First-principles data

(2×1) reconstruction of clean Ge(001), band of the antisymmetric Si-H stretch of SiH3 bonded to Si (one mode per cell) at the reacting site after the step Si2H6(g) → Si2H5* + H* (at neighbouring atoms of two dimers in one row (bare Ge and bare Ge)), 2.6 nm² cell; GGA-PBEsol (remark: the product may have lower forms); harmonic wavenumber 2147 cm-1
GaAs(110) fully covered with Ga–OH and As–H groups (one adsorbate per top-layer Ga or As), band of the O-H stretch of OH bonded to Ga (6 modes per cell), 1.4 nm² cell; GGA-PBEsol; harmonic wavenumber (intensity-weighted mean) 3676 cm-1
SiO₂(101) (α-cristobalite, 4.9 single silanols/nm²), band of the O-H stretch of OH bonded to Ru and Si (one mode per cell) at the reacting site after the step O-H* + RuCp2 → O-Ru(C5H5)* + CpH, 1.6 nm² cell; GGA-PBEsol (remark: such values missed their lab check in r2SCAN+rVV10; the product may have lower forms); harmonic wavenumber 3694 cm-1
β-Si₃N₄, Mg–C complex (MgSi–CSi), charge -1, C1 symmetry, local vibrational mode: the highest of 3 found about its light atoms, mainly a stretch of N-C; PBEsol at r2SCAN's lattice (remark: further local modes may be missing); harmonic wavenumber 1445 cm-1